First-principles data

Task: estimate the Stillinger-Weber (force field) result for Cd1 Hg1 Se6 Zn4 (P3m1).
Answer: elastic constant C44 21.68 GPa, Poisson's ratio (Hill average) 0.308, longitudinal speed of sound in a polycrystal 4.051 km/s, transverse speed of sound in a polycrystal 2.132 km/s and elastic Debye temperature 244.8 K

Q: What does DFT-HSE06 give for Ba1 Ca1 Sr4 (Amm2)?
A: The calculated band gap is 0.00 eV.